Simulation summary

HSE gives a neutral vacant Si site (site 2 of 3) in SnGe₈Si₃ (space group #25) (24-atom supercell) a calculated gap between filled and empty levels of 0.000 eV.